Simulation summary

1. PtAuSe4 (P2/m): r²SCAN+D4 volumetric mass density 9.05 g cm⁻³, decomposition energy (negative if stable) 38 meV per atom, electronic DOS g(E_F) 0.44 per eV per atom
2. cubic Zr-Al compound Zr3Al (Pm-3n): r²SCAN volumetric mass density 5.86 g cm⁻³, cohesive energy E_c 5.42 eV per atom, electronic DOS g(E_F) 0.918 per eV per atom; vs expt.: Zr3Al (Pm-3m): density 5.971 g/cm³ (X-ray density)
3. orthorhombic Zr-Co-Ga-Al compound Zr2Co2Ga3Al7 (Pmm2): r²SCAN volumetric mass density 5.23 g cm⁻³, decomposition energy (negative if stable) 15 meV per atom, cohesive energy E_c 4.38 eV per atom, electronic DOS g(E_F) 0.29 per eV per atom
4. cubic sodium copper titanium oxide (NaCu3Ti4O12) (Im-3): r²SCAN volumetric mass density 4.98 g cm⁻³, decomposition energy (negative if stable) 18 meV per atom, cohesive energy E_c 5.65 eV per atom, electronic DOS g(E_F) 0.13 per eV per atom
5. rhombohedral rubidium zirconium nitride (RbZr4N5) (R-3m): r²SCAN+rVV10 volumetric mass density 6.36 g cm⁻³, decomposition energy (negative if stable) 3 meV per atom, cohesive energy E_c 6.62 eV per atom, electronic DOS g(E_F) 0.17 per eV per atom
6. EuBe3O4 (P-62c): r²SCAN volumetric mass density 5.00 g cm⁻³, decomposition energy (negative if stable) 25 meV per atom, cohesive energy E_c 6.08 eV per atom
7. orthorhombic strontium gallium selenide (Sr2Ga2Se5) (Pna2_1): r²SCAN volumetric mass density 4.67 g cm⁻³, decomposition energy (negative if stable) 33 meV per atom, cohesive energy E_c 3.89 eV per atom
8. monoclinic Ti4CaNa3Si8O24 (P2): r²SCAN volumetric mass density 3.42 g cm⁻³, decomposition energy (negative if stable) 19 meV per atom, cohesive energy E_c 6.22 eV per atom
9. Ti4Ge3 (I-43d): r²SCAN volumetric mass density 5.97 g cm⁻³, cohesive energy E_c 5.01 eV per atom, electronic DOS g(E_F) 0.833 per eV per atom
10. half-Heusler HfNiSn (F-43m): r²SCAN volumetric mass density 10.54 g cm⁻³, decomposition energy (negative if stable) -199 meV per atom, cohesive energy E_c 5.44 eV per atom; vs expt.: density 10.5 g/cm³ (AgAsMg type, powder, X-ray density)
11. tetragonal cesium magnesium hydride (Cs4Mg3H10) (I4/mmm): r²SCAN+rVV10 volumetric mass density 3.62 g cm⁻³, decomposition energy (negative if stable) 38 meV per atom, cohesive energy E_c 2.21 eV per atom
12. rhombohedral Zn6HgGe7F42 (R-3): r²SCAN volumetric mass density 4.70 g cm⁻³, decomposition energy (negative if stable) 6 meV per atom, cohesive energy E_c 3.90 eV per atom
13. alpha-AlF3 (R-3c): r²SCAN volumetric mass density 3.25 g cm⁻³, decomposition energy (negative if stable) -3852 meV per atom, cohesive energy E_c 5.42 eV per atom; vs expt.: density 3.1 g/cm³ (trigonal), cohesive energy 2067.5 kJ/mol (298 K, standard enthalpy of atomisation)
14. orthorhombic beryllium zirconium telluride (BeZrTe) (Cmcm): r²SCAN volumetric mass density 5.96 g cm⁻³, decomposition energy (negative if stable) 5 meV per atom, cohesive energy E_c 4.67 eV per atom, electronic DOS g(E_F) 0.23 per eV per atom
15. rhombohedral Ti-Mo-Tc compound Ti2MoTc2 (R-3m): r²SCAN volumetric mass density 8.57 g cm⁻³, decomposition energy (negative if stable) 118 meV per atom, cohesive energy E_c 5.85 eV per atom, electronic DOS g(E_F) 0.53 per eV per atom
16. Heusler MnCo2Si: r²SCAN volumetric mass density 7.66 g cm⁻³, decomposition energy (negative if stable) -122 meV per atom, cohesive energy E_c 4.83 eV per atom, electronic DOS g(E_F) 0.28 per eV per atom
17. ScIrO4 (P21/c): r²SCAN+rVV10 volumetric mass density 7.53 g cm⁻³, decomposition energy (negative if stable) 29 meV per atom, cohesive energy E_c 5.97 eV per atom
18. trigonal Ni-In-Sn compound Ni2In2Sn (P3m1): r²SCAN volumetric mass density 8.72 g cm⁻³, decomposition energy (negative if stable) 43 meV per atom, cohesive energy E_c 3.65 eV per atom, electronic DOS g(E_F) 0.25 per eV per atom
19. monoclinic gallium chloride (GaCl3) (P2_1/c): optB86b-vdW volumetric mass density 2.71 g cm⁻³, decomposition energy (negative if stable) -202 meV per atom; vs expt.: GaCl3 (phase not stated): density 2.47 g/cm³ (298 K)
20. orthorhombic chromium boride (Cr3B2) (Cmmm), spin polarization neglected: r²SCAN volumetric mass density 6.64 g cm⁻³, cohesive energy E_c 4.81 eV per atom, electronic DOS g(E_F) 0.669 per eV per atom; vs expt.: Cr3B2 (phase not stated): density 6.1 g/cm³
21. trigonal Mo11Nb3P7S14 (P321): r²SCAN+rVV10 volumetric mass density 5.47 g cm⁻³, decomposition energy (negative if stable) 39 meV per atom, cohesive energy E_c 5.33 eV per atom, electronic DOS g(E_F) 0.15 per eV per atom
22. ScMg2Rh3 (P-3m1): r²SCAN volumetric mass density 7.28 g cm⁻³, decomposition energy (negative if stable) -7 meV per atom, cohesive energy E_c 4.69 eV per atom, electronic DOS g(E_F) 0.40 per eV per atom
23. hexagonal Pt-Cu compound PtCu (P6_3/mmc): revTPSS volumetric mass density 16.05 g cm⁻³, electronic DOS g(E_F) 0.41 per eV per atom; vs expt.: PtCu (rhombohedral mineral, R-3m): density 15.63 g/cm³ (calculated from X-ray cell)
24. trigonal sodium scandium nitride (NaSc6N2) (P-3m1): GGA-PBEsol volumetric mass density 3.14 g cm⁻³, decomposition energy (negative if stable) 58 meV per atom, electronic DOS g(E_F) 0.84 per eV per atom
25. V3W13SnAs (I4mm): GGA-PBEsol volumetric mass density 15.95 g cm⁻³, decomposition energy (negative if stable) 63 meV per atom, electronic DOS g(E_F) 0.60 per eV per atom
26. monoclinic Ba-Pd-Sn compound Ba2PdSn (P2_1/m): r²SCAN volumetric mass density 5.74 g cm⁻³, cohesive energy E_c 3.59 eV per atom, electronic DOS g(E_F) 0.146 per eV per atom
27. tetragonal Ba4SiTe2 (I-42d): r²SCAN+rVV10 volumetric mass density 5.04 g cm⁻³, decomposition energy (negative if stable) 14 meV per atom, cohesive energy E_c 4.06 eV per atom
28. triclinic SnCd8Ag15Ge8BSe31 (P1): HSEsol volumetric mass density 5.78 g cm⁻³
29. tetragonal cesium rubidium molybdenum oxide (CsRb2MoO5) (I4/mcm): r²SCAN+U volumetric mass density 4.13 g cm⁻³, decomposition energy (negative if stable) 65 meV per atom
30. tetragonal AlBe7Cu16LaGe7Se32 (P-42m): HSE volumetric mass density 5.27 g cm⁻³, decomposition energy (negative if stable) 47 meV per atom
31. Cs2AgTaTe4 (Fddd): r²SCAN+rVV10 volumetric mass density 5.50 g cm⁻³, decomposition energy (negative if stable) -16 meV per atom, cohesive energy E_c 3.68 eV per atom
32. triclinic Na2CuS2O8 (P-1): r²SCAN+U+rVV10 volumetric mass density 3.04 g cm⁻³, decomposition energy (negative if stable) -4 meV per atom